| Compound | Space group | Method | Real part of the dielectric function at 633 nm | Imaginary permittivity ε″ at 633 nm |
|---|---|---|---|---|
| Ni3InAs | Pmmn | DFT (r2SCAN) | -1.9 | 14 |